Simulation summary

clean InAs(001) beta2(2x4), reaction SiH4(g) → SiH3* + H* (dissociative adsorption) at the two atoms of one dimer (bare As and bare As), dimer in the top layer, surface cell of 2.96 nm² by r2SCAN+rVV10 => interatomic distance of the newly created Si-As bond in the reaction product 2.34 angstrom, interatomic distance of the newly created H-As bond in the reaction product 1.52 angstrom